First-principles data

* YNb2O5N (space group #14): r2SCAN meta-GGA theoretical band gap 2.71 eV
* murdochite-type Mg6MnO8: HSE06 hybrid DFT theoretical band gap 4.57 eV